Simulation summary

[r2SCAN+rVV10] orthorhombic In2SiF6 (#69): electrons per atom (filled shells, F 2p) = 5.6, band centre from the valence band top (filled shells, F 2p) = -5.50 eV
[r²SCAN] orthorhombic LaMgGe2 (#62): formation energy = -0.6 eV/atom
[r²SCAN] tetragonal Nb2Co2InBi (#122): hole mass (in the ab plane) = 0.51 m_e, hole mass (along c) = 1.8 m_e
[r2SCAN+U] monoclinic BaPuCl5 (#15): band centre from the valence band top (filled shells, Cl 3p) = -2.65 eV
[r²SCAN] monoclinic Y6SbP3S2 (#12): electrons per atom (filled shells, Y 4d) = 2.0, electrons per atom (filled shells, Sb 5s) = 1.5, band centre from the Fermi level (filled shells, Sb 5s) = -9.70 eV, electrons per atom (filled shells, Sb 5p) = 3.8, band centre from the Fermi level (filled shells, Sb 5p) = -2.70 eV, electrons per atom (filled shells, P 3p) = 4.0
[r2SCAN+U] triclinic K2UCl6 (#2): net magnetic moment = 0.2 μB/atom
[r2SCAN shifted to the HSE06 gap] orthorhombic Np2PuS6 (#71): calculated onset above band gap = 0.31 eV, onset of direct absorption at 10 per μm = 1.86 eV, direct absorption at 589 nm = 13 per μm, efficiency of an ideal solar cell 0.5 μm thick by direct absorption = 23.2 %
[r2SCAN+rVV10] monoclinic Cs3RhCl6 (#12): bulk over shear modulus = 3.56, longitudinal sound speed = 2.77 km/s, transverse sound speed = 1.25 km/s, mean sound speed = 1.41 km/s, Debye temperature = 131 K, minimum lattice thermal conductivity = 0.29 W/(m K)